Computed values

| compound | case | method | remark | result |
|---|---|---|---|---|
| (101) surface of α-cristobalite SiO2 at a coverage of 4.9 NH2 nm⁻² | reaction N-H* + WF6 → N-WF5* + HF (first ligand exchange), 1.63 nm² cell | transition-state theory on RPBE//r²SCAN+rVV10 | r2SCAN+rVV10 missed its lab check on barriers; the surface is metastable, as it has a lower form | log10 of the reaction rate per free site (s⁻¹) from the gas phase at 1 Torr and 100 °C -14.8; log10 of the reaction rate per free site (s⁻¹) from the gas phase at 1 Torr and 200 °C -11.8; log10 of the reaction rate per free site (s⁻¹) from the gas phase at 1 Torr and 300 °C -9.8; log10 of the reaction rate per free site (s⁻¹) from the gas phase at 1 Torr and 400 °C -8.3 |
| Ge(100)-(2×1):H with one H per dimer atom | etch step (*Ge)2(*GeH)Ge• + CH2F2(g) → (*Ge)2(*GeH)GeF + CH2F(g) (the dangling bond taking F from CH2F2), 1.28 nm² cell | transition-state theory on HSE06-D3(BJ)//r²SCAN+rVV10 | this method missed its lab check on barriers; semilocal DFT tends to lower or remove radicals' barriers | log10 of the reaction rate per free site in s⁻¹ from the gas phase at 1 Torr and 25 °C -18.4; log10 of the reaction rate per free site in s⁻¹ from the gas phase at 1 Torr and 250 °C -9.1; log10 of the reaction rate per free site in s⁻¹ from the gas phase at 1 Torr and 600 °C -3.9; base-10 logarithm of the first-order rate constant in s⁻¹ for reaction of the adsorbed reactant at 25 °C -11.0; base-10 logarithm of the first-order rate constant in s⁻¹ for reaction of the adsorbed reactant at 250 °C -0.8 |